Computed values

| Crystal | System | Theory | Remark | Lowest-formation-energy charge state with the Fermi level at the valence band edge of 4H-SiC [e] | Stable charge state at the CBM of 4H-SiC [e] |
|---|---|---|---|---|---|
| interstitial H near the SiO2/4H-SiC interfaces on both polar faces (model 3) | 2.3 Å into the 4H-SiC from interface 2, the C face, (000-1), of 4H-SiC against SiO2, bonded to 1 C at charge +1, bonded to 3 Si at charge -1 | HSE06 | one site in one model; shallow levels aren't counted; its depth differs with its charge | 1 | -1 |
| oxygen interstitial (O_i) in the vicinity of the Al2O3–4H-SiC(0001) interface | 5.0 Å into the 4H-SiC from interface 2 (4H-SiC C face (000-1) against Al2O3), q=+2 bonding 1 C + 2 Si, q=-2 bonding 3 Si | HISS | one site in one model; shallow levels aren't counted; involves a charge that breaks a bond of the interface's own | 1 | -2 |